DFT results

With HSE06 hybrid DFT, we obtain for Gd substituting for Ga in CuAu-I AlGaAs₂ (ordered phase of the alloy) a nearest-neighbour Gd–As distance, charge state 0 of 2.75 Å and a magnitude of the Gd displacement from its lattice site for defect charge 0 of 0.06 Å.